Within r2SCAN, ErPdGa2 (Cmcm) is found to have a mass density of 9.57 g cm⁻³, a formation energy ΔEcp relative to the most competing phases of -35 meV per atom and a DOS at EF of 0.36 per eV per atom. SrRh3P2 (C2/m) was studied in r2SCAN, where its mass density equals 7.86 g cm⁻³, its formation energy ΔEcp relative to the most competing phases equals 68 meV per atom, its cohesive energy per atom equals 5.08 eV per atom and its DOS at EF equals 0.39 per eV per atom. Within r2SCAN+rVV10, rhombohedral Cu₃VTe₃Se (R3m) is found to have a mass density of 6.05 g cm⁻³, a formation energy ΔEcp relative to the most competing phases of 2 meV per atom and a cohesive energy per atom of 3.77 eV per atom. Within r2SCAN, cubic ordered Cd₀.₇₅Zn₀.₂₅Se (P-43m) is found to have a mass density of 5.49 g cm⁻³, a formation energy ΔEcp relative to the most competing phases of 9 meV per atom and a cohesive energy per atom of 2.63 eV per atom. monoclinic Ag₅Au₅Zn₂ (C2/m) was studied in r2SCAN, where its mass density equals 13.58 g cm⁻³, its formation energy ΔEcp relative to the most competing phases equals 22 meV per atom, its cohesive energy per atom equals 2.95 eV per atom and its DOS at EF equals 0.26 per eV per atom. cubic Sm₂Ti₂O₇ (samarium dititanate) (Fd-3m) was studied in PBEsol, where its mass density equals 6.39 g cm⁻³. triclinic Rb₂PbO₂ (P-1) was studied in r2SCAN+rVV10, where its mass density equals 5.59 g cm⁻³, its formation energy ΔEcp relative to the most competing phases equals -12 meV per atom and its cohesive energy per atom equals 3.50 eV per atom. Within r2SCAN, tetragonal BaPd₂Sb₂ (I4/mmm) is found to have a mass density of 7.89 g cm⁻³, a formation energy ΔEcp relative to the most competing phases of 8 meV per atom, a cohesive energy per atom of 3.92 eV per atom and a DOS at EF of 0.39 per eV per atom. monoclinic Ga₃AsTe₂Se (Cm) was studied in r2SCAN+rVV10, where its mass density equals 5.40 g cm⁻³, its formation energy ΔEcp relative to the most competing phases equals 18 meV per atom and its cohesive energy per atom equals 3.28 eV per atom. Hg4CdS5 (P3m1) was studied in r2SCAN+rVV10, where its mass density equals 7.00 g cm⁻³, its formation energy ΔEcp relative to the most competing phases equals 36 meV per atom and its cohesive energy per atom equals 2.28 eV per atom. orthorhombic SrZn₂O₃ (Cmc2₁) was studied in r2SCAN, where its mass density equals 5.21 g cm⁻³, its formation energy ΔEcp relative to the most competing phases equals 23 meV per atom and its cohesive energy per atom equals 4.28 eV per atom. tetragonal AuI (gold monoiodide) (P4₂/ncm) was studied in r2SCAN+rVV10, where its mass density equals 8.43 g cm⁻³, its formation energy ΔEcp relative to the most competing phases equals 4 meV per atom and its cohesive energy per atom equals 2.66 eV per atom. In experiments on it, the density is 8.25 g/cm³ (tetragonal) and the cohesive energy is 501 kJ/mol (heats of formation).